Compound & Space group & Case & Method & Remark & Result & lab value \\
\hline
La2Sb & I4/mmm & (100) surface, 4.6 Å film & r2SCAN meta-GGA & - & density of states within about 0.2 eV of the Fermi level 1.765 states/eV per atom & - \\
ordered InTe0.5S0.5 & R3m & two-dimensional crystal, 2L & rVV10 & - & theoretical band gap 0.32 eV & - \\
InP & P4_2/mnm & - & HSE06 hybrid DFT & - & lattice constant a 7.200 Å; lattice constant c 4.179 Å; density 4.470 g/cm³; mean distance to the nearest neighbour 2.536 Å; shortest distance between two atoms 2.536 Å & InP (cubic, F-43m): density 4.81 g/cm³ (300 K) \\
MgCrF6 & P312 & (11-20) surface, 12.0 Å film & r2SCAN meta-GGA & - & ionization potential 8.77 eV & - \\
(0 0 1)-oriented GaO surface & P4_12_12 & 6.7 Å thick film & MACE-MPA-0 (machine-learned potential) & - & surface energy 1.20 J/m² & - \\
(11-20)-oriented Zr4AlC2Sb surface & P-6m2 & 8.3 Å thick film & SOGGA & doubtful: it includes the strain energy of another functional's geometry & surface energy 2.07 J/m² & - \\
Mg3WPt12 & P4/mmm & Ca dopant on a Mg site (site 1 of 2), 1 of 6 replaced & HSE06 hybrid DFT & - & substitution energy 0.28 eV & - \\
(11-20)-oriented CoAl surface & P3m1 & 8.0 Å thick film & r2SCAN meta-GGA & - & work function 4.18 eV & - \\
Zr4C3O & Cmmm & - & DFT (PBEsol) & - & energy of formation -1.46 eV per atom & - \\
ordered GeTe0.75S0.25Se & P1 & - & PBEsol+D3(BJ) & - & theoretical band gap 0.70 eV & - \\
LaSc3O6 & R3 & - & DFT (PBEsol) & - & static permittivity 23.4 & - \\
Fe2P-type Pt2Ge & - & - & PET-OMat-S (machine-learned potential) & - & shear modulus (Hill average) 23.89 GPa; Young's modulus (Hill average) 68.62 GPa; elastic constant C11 208.6 GPa; elastic constant C12 184.9 GPa; elastic constant C13 164.8 GPa; elastic constant C33 184.8 GPa & - \\
ordered CuIn0.5Ga0.5S2 & I-42m & - & SG4 & - & energy of formation -0.50 eV per atom & - \\
Pt3Au & Pmmm & neutral vacant Pt site (next to 2 Au and 10 Pt), periodic cell with 32 atoms & r2SCAN+SOC & - & density of states within about 0.4 eV of the Fermi level 1.051 states/eV per atom & - \\
(1 0 0)-oriented BeHgS2 surface & Pmn2_1 & 5.5 Å thick film & DFT (PBEsol) & - & electron affinity 4.12 eV & - \\
MnFe7Pt3Ni3 & P4mm & - & SevenNet-0 (machine-learned potential) & doubtful: the cell is unstable against strain in DFT & shear modulus (Hill average) 64.25 GPa; Young's modulus (Hill average) 172.8 GPa; elastic constant C11 280.3 GPa; elastic constant C12 117.1 GPa; elastic constant C13 156.6 GPa; elastic constant C33 248.5 GPa & - \\
Hf2RuSi2 & P4/mbm & (100) surface, 15.6 Å film & TM & - & work function 4.16 eV & - \\
Sc2Ir3Rh3B4 & P2/m & Fe dopant on an Ir site (site 1 of 2), 1 of 6 replaced & DFT (PBEsol) & - & substitution energy 0.22 eV & - \\
(1 1 1)-oriented Ti3Ga surface & Pm-3m & 11.5 Å thick film & SG4 & - & work function 4.24 eV & - \\
AgGa7 & Fm-3m & neutral Ag-on-Ga antisite (next to 2 Ag and 10 Ga), periodic cell with 32 atoms & DFT (PBEsol) & - & mean outward shift of the defect site's first shell of neighbours -0.019 Å; largest shift of a host atom 0.070 Å & - \\
MgZrSb2 & P-3m1 & - & vdW-DF-cx & - & density of states within about 0.4 eV of the Fermi level 0.365 states/eV per atom & - \\
YSc4AlN6 & Pm & neutral vacant Sc site (site 2 of 4), periodic cell with 24 atoms & AM05 & doubtful: the moment doesn't fit the electron count, so bands are partly filled on this k-mesh & theoretical widest gap near the Fermi level 0.594 eV; theoretical gap between filled and empty levels 0.000 eV & - \\
(1 1 0)-oriented Ti4FeZn surface & P4/mmm & 4.2 Å thick film & PBEsol+DMFT & - & theoretical band gap 0.00 eV & - \\
Ti6PdSb & Pm-3 & - & r2SCAN-L & doubtful: it includes the strain energy of another functional's geometry & energy of formation -0.34 eV per atom & - \\
La3FeAl2O9 & P-3m1 & - & DFT (PBEsol) & - & largest spin moment on one atom 3.856 μB & - \\
CdBe3Te4 & I-42m & - & DFT (PBEsol) & - & shear modulus (Hill average) 30.23 GPa; Young's modulus (Hill average) 76.60 GPa; elastic constant C11 84.51 GPa; elastic constant C12 40.97 GPa; elastic constant C13 40.42 GPa; elastic constant C33 80.52 GPa & - \\
ordered P2Se1.5S1.5 & P2_1 & - & PET-OMat-S+D3(BJ) (machine-learned potential) & doubtful: it relaxed to a cell whose proportions differ from the given one's by over 8% & bulk modulus 18 GPa & - \\
(1 0 0)-oriented LaTl5Te4 surface & C2/m & 9.9 Å thick film & HSE06 hybrid DFT & - & electron affinity 2.44 eV & - \\
Y2FeNiGe4 & Amm2 & - & MACE-MPA-0 (machine-learned potential) & - & volume 18.2 Å³ per atom & - \\
La2ScInO6 & P21/c & - & r2SCAN+D3(BJ)-ATM & - & volume 13.6 Å³ per atom & - \\
EuFCl & P4/nmm & S dopant on a Cl site, 1 of 8 replaced & DFT (PBEsol) & - & lattice constant a 4.006 Å; lattice constant c 6.881 Å; mean distance from the doped site to its 13 nearest neighbours 3.194 Å; change in volume per atom -1.119 % & - \\
CsNbP2O8 & C2/m & - & SOGGA & - & theoretical widest gap near the Fermi level 2.767 eV; theoretical gap between filled and empty levels 2.767 eV & - \\